Calculations on SrYAuS3 (space group Cmcm, #63) with HSE06 yield a calculated bandgap energy of 2.46 eV.
With DSH, we obtain for C4Br4S3 (space group P-1) (-0.75% biaxial strain in the (010) plane) a calculated bandgap energy of 3.93 eV.
With HSE06, we obtain for V2Cu (space group Fmmm, #69) a calculated bandgap energy of 0.00 eV.
With PBEsol+SOC, we obtain for Fe6AlSi (space group P-6m2, #187) a calculated bandgap energy of 0.00 eV.